RbMg2BiTe (I4mm) | HSE06 with spin-orbit coupling | HSE06 direct–fundamental gap difference including SOC: 0.04 eV | spin–orbit lowering of the HSE06 gap Eg: 0.36 eV
Li2CdS2 (P-3m1) | DFT-r2SCAN | net magnetization: 0.00 μB/atom